Q: What does harmonic transition-state theory on r2SCAN+rVV10//rev-vdW-DF2 give for CH3OH* → CH3O* + H* on Ru(0001) at an hfac precoverage of 1.3 nm⁻² (1.59 nm² cell, hfac: hexafluoroacetylacetonate) (remark: the same calculation in rev-vdW-DF2 missed its lab check on clean surfaces' barriers; the barrier may be too high, as the path starts above the reactants' lowest state)?
A: The log10 k_fwd (s⁻¹) at 200 °C is 2.2, the log10 k_fwd (s⁻¹) at 300 °C is 4.3, the log10 k_fwd (s⁻¹) at 400 °C is 5.7 and the log10 of the reverse rate constant in s⁻¹ at 300 °C, per site at unit coverages is -1.1.

Q: What does hybrid DFT (HSE06) give for the (Be_{Ga}–Ca_{Ga}) defect complex in wurtzite gallium mononitride (lowest formation energy configuration for each q) (remark: not checked against measurements)?
A: The E(0/-) - E_VBM is 0.83 eV, the pressure coefficient of the (0/-1) transition level relative to the valence band maximum is -4 meV/GPa and the pressure coefficient of EC − ε(0/-1) is 42 meV/GPa.

Task: estimate the r2SCAN+rVV10 result for a surface N atom (bonded to 2 H and Si, and to Si of the adsorbate; level with the adsorbate-free surface's top heavy atom) beside intact adsorbed SiCl4 on Si(100)-(2×1) with every dimer capped by one NH2 and one H, the NH2 groups aligned on one side of the row (adsorption density 0.85 nm⁻²).
Answer: min. N-H bond distance 1.02 Å, max. N-H bond distance 1.03 Å, d(N–Si) 1.86 Å and length of the N-Si bond to the adsorbed species 1.99 Å

Q: What does transition-state theory with Eckart tunneling on r2SCAN-D4//ωB97X-D3(BJ) give for the exchange reaction In(CH3)3(g) + SnCl4(g) → In(CH3)2Cl(g) + Sn(CH3)Cl3(g) (remark: not checked against measurements)?
A: The base-10 logarithm of the limiting high-pressure rate constant k∞ in cm³ molecule⁻¹ s⁻¹ at 100 °C is -16.6, the base-10 logarithm of the limiting high-pressure rate constant k∞ in cm³ molecule⁻¹ s⁻¹ at 200 °C is -16.3, the base-10 logarithm of the limiting high-pressure rate constant k∞ in cm³ molecule⁻¹ s⁻¹ at 300 °C is -16.1 and the base-10 logarithm of the limiting high-pressure rate constant k∞ in cm³ molecule⁻¹ s⁻¹ at 400 °C is -16.0.

Task: estimate the r2SCAN+rVV10 result for Pd on Al's site in In3AlAs4 (P-43m) (an ordered alloy) (remark: this charge state isn't settled).
Answer: nearest-neighbour Pd–As distance, charge state +1 2.41 Å, off-centre displacement of the Pd atom at charge +1 0.23 Å, nearest-neighbour Pd–As distance, charge state 0 2.42 Å, off-centre displacement of the Pd atom at charge 0 0.25 Å, nearest-neighbour Pd–As distance, charge state -1 2.44 Å and off-centre displacement of the Pd atom at charge -1 0.16 Å

Q: What does optB88-vdW//rev-vdW-DF2 give for the reaction Rh(CH2CHCHCH2)(Cp)* → Rh(cyclo[CCHCHCHCH])(CH2CHCHCH2)* + H* on Rh(111) precovered with 1.9 (Cp) per nm² (slab cell with a surface area of 1.57 nm²) (remark: the same calculation in rev-vdW-DF2 missed its lab check on clean surfaces' barriers; an adsorbate's ring lies on the surface, and has nearly left its metal; an adsorbed state may be short-lived)?
A: The intrinsic activation energy of the surface step, from the adsorbed reactant is 0.60 eV.

Task: estimate the r2SCAN+rVV10 result for the short-circuited TiB2/wz-Zn0.67Mg0.33O/TiB2 heterostructure (Ti-terminated electrodes, all layers (0001)-oriented) (8 cation planes thick, ordered alloy with zigzag chains of the rarer cation, AlB2-type TiB2 strained to fit the film, single domain, at the interface that the polarization points toward) (remark: not checked against measurements; the electrode is strained by up to 7.3%; an interface reacted; the film reconstructed here).
Answer: film–electrode spacing, measured from the outermost cations to the first electrode plane 2.72 Å, Δz_buckling (first electrode layer) 0.04 Å, Q_Bader/A of the electrode's nearer half 10.32 e/nm², Bader atomic charge averaged over the film's outermost O atoms -1.40 e and Δz_max of the film's O beyond its outermost cations 1.47 Å

Task: estimate the DFT (r2SCAN) result for a N_{O} center in zircon (ZrSiO4).
Answer: number of unpaired electrons (q = +5) 0.0, number of unpaired electrons (q = +4) 1, number of unpaired electrons (q = 0) 1, number of unpaired electrons (q = -1) 0.0, μ_N in the PAW sphere at defect charge state q = +4 0.51 μ_B and μ_N in the PAW sphere at defect charge state q = 0 0.55 μ_B

Task: estimate the optB88-vdW//rev-vdW-DF2 result for the reaction MoCl5(g) + 5/4 SiH4(g) → Mo(s) + 5/4 SiCl4(g) + 5/2 H2(g) (remark: this method missed its lab check, putting depositions too far uphill).
Answer: reaction energy from total electronic energies -3.05 eV, Gibbs reaction energy at 200 °C, all gases at 1 bar each -3.71 eV, Gibbs reaction energy at 300 °C, all gases at 1 bar each -3.84 eV and Gibbs reaction energy at 400 °C, all gases at 1 bar each -3.96 eV

Q: What does r2SCAN-D4/SMD//B3LYP-D4 give for H3PO4-induced Si–N bond scission at the SiF2-NH unit of the silicon nitride model ring SiF2NH(SiH2NH) in water (associative pathway, 3 additional explicit waters, etchant concentration 1 mol/L) (remark: this method missed its lab check)?
A: The ΔG‡ of TS4 measured from the separated reactants (Si–O bond-forming step, 25 °C) is -29.6 kJ/mol, the Gibbs free energy change from the separated reactants to the fourth intermediate (an adduct) at 25 °C is -102.5 kJ/mol, the Gibbs free energy of the fifth transition state (Si–N bond cleavage) relative to the separated reactants at 25 °C is -89.9 kJ/mol and the G(product complex) − G(separated reactants) at 25 °C is -100.4 kJ/mol.

Task: estimate the DD-r2SCAN result for the (Hf_{Si}–Si_{N}) defect complex in β-trisilicon tetranitride (lowest formation energy configuration for each q) (remark: the pair may not be bound; not checked against measurements).
Answer: min eig(Pij), elastic dipole tensor, q = -1, EF − E_VBM = 0 (positive for expansion) 14.0 eV, intermediate principal double-force moment of the defect (elastic dipole, positive = expansive), charge -1, Fermi level at the top of the valence band 20.5 eV and largest principal elastic dipole component, q = -1, Fermi level referenced to and set at the VBM (positive sign for lattice dilation) 37.5 eV

Task: estimate the DFT (r2SCAN) result for Cr on Ti's site in anatase TiO2 (I41/amd) (net spin 1 μB at charge +1 and 2 μB at charge 0) (remark: this method missed its lab check).
Answer: E(+/0) - E_VBM 0.97 eV and E_CBM - E(+/0) 1.55 eV

Q: What does hybrid DFT (HSE06) give for chlorine substituting for oxygen in amorphous Ga2O3 (at the position of a host O atom formerly bound to Ga (1.81 Å), Ga (1.89 Å) and Ga (1.90 Å)) (remark: a learned potential made the glass; not checked against measurements; one site in one model; one of its charges may have a lower form; the ion has left its site, so it's more like an interstitial near a neutral vacancy; includes a lasting rearrangement of the glass)?
A: The E_CBM - E(+/-) is 0.21 eV.

Task: estimate the rev-vdW-DF2 result for the surface reaction MoBr2_ad → MoBr_ad + Br_ad on Si-terminated MoSi2(112) (tetragonal phase) in the presence of 12.1 coadsorbed O per nm² (slab cell with a surface area of 1.24 nm²) (remark: this method missed its lab check on clean surfaces' barriers; the surface itself rearranges; the layer rearranges into a higher form than its reference, and a lower one may exist; the layer has a lower arrangement that the search missed; the saddle has no imaginary mode on a rigid slab; may include a further rebuilding of the surface).
Answer: reverse Ea relative to isolated adsorbed products 1.05 eV

Task: estimate the TASK result for an N dangling bond (backed by two Si and one Ga) with added F near the interface of Si3N4 on the polar faces of Al0.25Ga0.75N (1.3 Å into the amorphous Si3N4 from interface 1, the metal face, (0001), of Al0.25Ga0.75N against Si3N4) (remark: one site in one model; shallow levels aren't counted; a lower structure may be missing; the passivant doesn't stay bonded at the defect; the defect moves or rebonds away from this site).
Answer: charge state with minimum formation energy at the Al0.25Ga0.75N VBM -1 e and stable charge q at the Al0.25Ga0.75N conduction-band edge Fermi level position -2 e

Q: What does r2SCAN ΔSCF on r2SCAN+rVV10 geometries give for a C atom (in C4F5; bonded to 2 F and C; one of 2 alike) of reacted hexafluorobutadiene (split into C4F5 (on Hf and O) and F (on Hf)) on monoclinic HfO2(001) after fluorination, with 7.6 F atoms/nm² in bridge sites (adsorption density 0.95 nm⁻²) (remark: not checked against measurements; one of several forms of this termination; the surface is metastable, as it has a lower form; other products may be lower)?
A: The C 1s core-electron binding energy shift (ΔCEBE) relative to C bound to 2 F and C in an isolated C4F6 molecule is -0.92 eV, the C 1s chemical shift in the initial-state approximation, referenced to carbon bonded to 2 F and one C in the free C4F6 molecule is 0.46 eV and the core-hole screening contribution to the C 1s binding energy shift with respect to C bound to 2 F and another C in gaseous C4F6 is -1.38 eV.

Task: estimate the r2SCAN+rVV10 on rescaled r2SCAN geometries result for a S_{i} center in zirconium(III) nitride (Fm-3m) (S on the N site with the host atom pushed off it, p(S2) = 1 bar, assuming no compound formation) (remark: not checked against measurements; the lowest interstitial has a host atom off its site, which may take a high barrier to reach; in the undisturbed crystal it would dissolve less, bind to vacancies much more strongly and perhaps move faster; the small cell strains the interstitial, raising its energy).
Answer: log₁₀ solubility of S (S/host atomic ratio) at 100 °C -63.1, log₁₀ solubility of S (S/host atomic ratio) at 400 °C -36.8 and log₁₀ solubility of S (S/host atomic ratio) at 800 °C -24.6

Q: What does DD-RSH-CAM give for a Pt_{Ti} center in tetragonal lead(II) titanate?
A: The nearest-neighbour Pt–O distance, charge state +1 is 1.88 Å, the off-centre displacement of the Pt atom at charge +1 is 0.46 Å, the nearest-neighbour Pt–O distance, charge state 0 is 1.94 Å, the off-centre displacement of the Pt atom at charge 0 is 0.37 Å, the nearest-neighbour Pt–O distance, charge state -2 is 2.01 Å and the off-centre displacement of the Pt atom at charge -2 is 0.28 Å.

Q: What does transition-state theory on r2SCAN+rVV10 give for the reaction Zn-O + H2 → Zn-H + H-O of one molecule with one Zn-O bond in Zn2SiO4 in non-crystalline form (a single bond of length 3.36 Å selected for low TS energy, target Zn bound to 3 O, departing O bound to 1 Si plus 2 Zn at 65°, 113° and 139° from the bond) (remark: not checked against measurements; a learned potential made the glass; other bonds change too; the search is unsure in glasses with a metal; reducing the cations instead may be far more favourable; the attacked bond doesn't fully break; a higher saddle may lie on the way; no tunnelling or back reaction)?
A: The log10(k/s⁻¹) at 400 °C, with the molecule already next to the bond is 9.9 and the log10(k/s⁻¹) at 900 °C, with the molecule already next to the bond is 10.6.

Task: estimate the ωB97X-D3(BJ) result for the gas-phase ligand exchange RuCl4 + AlH(CH3)2 → RuHCl3 + Al(CH3)2Cl (remark: a ground state's spin is unsure).
Answer: length of the reacting Ru–Cl bond in the first reactant 2.16 Å, MBO of the reacting Ru–Cl bond in reactant 1 1.10 and q_Hirshfeld(Ru) in the first reactant 0.51 e

Task: estimate the r2SCAN+rVV10 result for a single Cu adatom on V(110) (remark: this method missed its lab check on barriers; the slab's magnetism may be an artefact).
Answer: ΔE_hop, easy direction 0.194 eV

Task: estimate the result of a mean-field microkinetic model on rev-vdW-DF2 (worse than guessing on published processes) for thermal ALD of NiAl on Al-terminated NiAl(100) from Ni(iPr-amd)2, then AlH3(N(CH3)3) (doses: 10 Pa for 2 s then 100 Pa for 10 s, with 5 s purges, iPr-amd: N,N'-diisopropylacetamidinate) (remark: this model missed its lab check; the model has no sink for the precursor's carbon, so any that stays limits growth; the cycles deposit an excess of the co-reactant's metal, with solid AlN favoured; the co-reactant alone keeps depositing its own metal).
Answer: net growth per cycle of aluminum at a deposition temperature of 100 °C 640 atoms/nm², net growth per cycle of nickel at a deposition temperature of 100 °C 0.00 atoms/nm², net growth per cycle of aluminum at a deposition temperature of 200 °C 320000 atoms/nm², net growth per cycle of nickel at a deposition temperature of 200 °C 0.013 atoms/nm², net growth per cycle of aluminum at a deposition temperature of 400 °C 1.1e+07 atoms/nm² and net growth per cycle of nickel at a deposition temperature of 400 °C 0.035 atoms/nm²

Q: What does DFT (r2SCAN) give for a Ga atom (bonded to 5 O; 2.29 Å from the defect) at an O vacancy (charge 0; the missing O was bonded to 2 In and 2 Ga; nearest metals In at 1.8 Å, Ga at 1.8 Å, In at 2.1 Å, Ga at 2.3 Å and Ga at 3.7 Å) in amorphous indium-gallium oxide (2:1 In:Ga) (remark: not checked against measurements; a learned potential made the glass; with the core hole its sign may differ)?
A: The Ga 1s XPS binding energy shift (initial-state approximation) referenced to the mean of all Ga sites in the defect-free film is 0.27 eV and the defect-induced initial-state shift in the Ga 1s binding energy of the same atom is 0.10 eV.

Task: estimate the optB86b-vdW on r2SCAN geometries result for vacancy-mediated In diffusion in tantalum heminitride (P-31m) (on the Ta sublattice, in a pair with one Ta vacancy) (remark: not checked against measurements).
Answer: Eb(solute–vacancy), with Eb > 0 for attraction 0.47 eV